Crystal; Case; Method; Remark; Thermodynamically stable charge state over the entire 4H-SiC band gap [e]
C on Si's site near the interface of nitrided SiO2 on 4H-SiC(11-20); in 4H-SiC, d = 6.8 Å from interface 2, site CN = 4 (C); TASK; "one site in one model; shallow levels aren't counted"; 0.00